Calculated properties

Calculations on Mo2 W1 (#164) (uniaxial [0001] strain of -1.5%) with PET-OMat-S (machine-learned potential) yield an E_strained − E_unstrained of 3.391 meV per atom and a uniaxial stress (tension positive) of -4.669 GPa.

Calculations on As1 In1 (+1.8% shear, axes [001] and [110]) with GFN1-xTB (tight binding) yield an E_strained − E_unstrained of 0.520 meV per atom and a τ_shear of 0.336 GPa.

Calculations on zinc-blende GaN (F-43m) (-1.2% biaxial strain in the (001) plane) with GGA-PBEsol yield an E_strained − E_unstrained of 2.784 meV per atom and a mean in-plane normal stress in the tension-positive convention of -3.232 GPa.

With rigid-ion Morse (force field), we obtain for BaFe2TiO6 (R3) (+1% uniaxial strain along [0001]) an E_strained − E_unstrained of 0.823 meV per atom and a uniaxial stress (tension positive) of 2.212 GPa.

Calculations on ordered Mo₀.₅W₀.₅O₃ (#99) (under biaxial strain of +2.4% in the (110) plane, other dimensions fixed) with WC (remark: doubtful: the cells may differ in a second way, such as a distortion that only some of them made, so their differences needn't come from the stated change) yield an E_strained − E_unstrained of 18.80 meV per atom.

With MACE-MPA-0 (machine-learned potential), we obtain for C2 Si1 Ti1 (#156) (uniaxial [11̄00] strain of -1.6%) an E_strained − E_unstrained of 2.095 meV per atom and a uniaxial stress (tension positive) of -3.448 GPa.

With r²SCAN, we obtain for Li2 Nb1 O6 Ta1 (#5) (-1.5% equibiaxial strain in (001)) an E_strained − E_unstrained of 4.883 meV per atom and a mean in-plane normal stress in the tension-positive convention of -4.490 GPa.

Calculations on hexagonal close-packed Ir (-1% equibiaxial strain in (0001)) with GFN1-xTB (tight binding) yield an E_strained − E_unstrained of 3.308 meV per atom and a mean in-plane normal stress in the tension-positive convention of -3.069 GPa.

Calculations on Br2 Cl1 I1 In2 Tl2 (#99) (uniaxial [110] strain of -3.6%) with GGA-PBE yield an E_strained − E_unstrained of 3.268 meV per atom and a uniaxial stress (tension positive) of -0.827 GPa.

Calculations on C1 Hf1 N1 Nb1 (#160) (uniaxial [11̄00] strain of +1.5%) with CHGNet 0.3.0 (machine-learned potential) yield an E_strained − E_unstrained of 1.359 meV per atom and a uniaxial stress (tension positive) of 2.484 GPa.

With r2SCAN+D4, we obtain for In2Ga2Sb3P (R3m) (+1.5% uniaxial strain along [11-20]) (remark: doubtful) an E_strained − E_unstrained of 1.278 meV per atom.

Calculations on Ge1 O6 Si2 (#5) (-0.8% equibiaxial strain in (001)) with PET-OMAD-S (machine-learned potential) yield an E_strained − E_unstrained of 0.411 meV per atom and a mean in-plane normal stress in the tension-positive convention of -0.614 GPa.

Calculations on MgGeO3 (R32) (+2.4% biaxial strain in the (0001) plane, other dimensions held) with rigid-ion Morse (force field) yield an E_strained − E_unstrained of 15.20 meV per atom and a mean in-plane normal stress in the tension-positive convention of 9.719 GPa.

With PET-OMat-S (machine-learned potential), we obtain for Co1 Fe2 (#69) (-0.75% equibiaxial strain in (010)) an E_strained − E_unstrained of 1.319 meV per atom and a mean in-plane normal stress in the tension-positive convention of -2.522 GPa.

Calculations on Na2SnWO6 (R-3) (+0.75% biaxial strain in the (0001) plane) with GGA-PBEsol yield an E_strained − E_unstrained of 0.988 meV per atom and a mean in-plane normal stress in the tension-positive convention of 2.035 GPa.

Calculations on C1 N4 Zr5 (#12) (under biaxial strain of +1.6% in the (100) plane, other dimensions fixed) with PET-OMat-S (machine-learned potential) yield an E_strained − E_unstrained of 10.67 meV per atom and a mean in-plane normal stress in the tension-positive convention of 8.357 GPa.

With PET-OMat-S (machine-learned potential), we obtain for ordered NaCl₀.₈Br₀.₂ (#166) (under biaxial strain of +2.4% in the (112̄0) plane, other dimensions fixed) an E_strained − E_unstrained of 4.223 meV per atom and a mean in-plane normal stress in the tension-positive convention of 1.119 GPa.

Calculations on MgAl2S4 (Fd-3m) (+1% biaxial strain in the (001) plane) with GGA-PBE yield an E_strained − E_unstrained of 0.959 meV per atom and a mean in-plane normal stress in the tension-positive convention of 0.789 GPa.

Calculations on Ge5 Si1 (#44) (+1.5% equibiaxial strain in (001)) with optB86b-vdW yield an E_strained − E_unstrained of 3.619 meV per atom and a mean in-plane normal stress in the tension-positive convention of 1.668 GPa.

Calculations on O8 Rh1 Sb1 Sr4 (#12) (+2.25% strain along the [010] axis, no transverse cell relaxation) with GGA-PBEsol yield an E_strained − E_unstrained of 5.316 meV per atom and a uniaxial stress (tension positive) of 5.133 GPa.

With PET-OMat-S (machine-learned potential), we obtain for CuZr (Pm-3m) (-1% uniaxial strain along [110]) an E_strained − E_unstrained of 0.340 meV per atom and a uniaxial stress (tension positive) of -0.645 GPa.

Calculations on Ga2 O7 P1 Sc1 (#8) (+1.5% strain along the [010] axis, no transverse cell relaxation) with LDA yield an E_strained − E_unstrained of 1.041 meV per atom and a uniaxial stress (tension positive) of 2.460 GPa.

Calculations on ordered Sc₀.₆Al₀.₄N (#166) (under biaxial strain of -4.5% in the (0001) plane, other dimensions fixed) with PET-OMat-S (machine-learned potential) yield an E_strained − E_unstrained of 78.45 meV per atom and a mean in-plane normal stress in the tension-positive convention of -29.81 GPa.

Calculations on monoclinic Ag₂CO₃ (uniaxial [010] strain of -1.6%) with WC yield an E_strained − E_unstrained of 0.963 meV per atom and a uniaxial stress (tension positive) of -1.570 GPa.